DFT results

| formula | symmetry | case | theory | H atoms taken up per formula unit |
|---|---|---|---|---|
| double perovskite Ba₂MgO₆W | Fm-3m | element: H | the filling of voids (a learned potential's choice of filling) | 8 |